low-density amorphous InGaZnO4 (5.24 g/cm³), Ga atom (bonded to 4 O; 3.15 Å from the defect) at interstitial H (charge -1; as H on metal; nearest metals Ga at 1.6 Å, Ga at 2.5 Å, In at 2.7 Å, Ga at 3.2 Å and Ga at 3.8 Å)
functional: HSE06 on r²SCAN geometries
remark: such values missed their lab check; a learned potential made the glass; usually not the lowest form at this charge
quadrupole interaction constant C_Q of the ⁷¹Ga nucleus: -15.1 MHz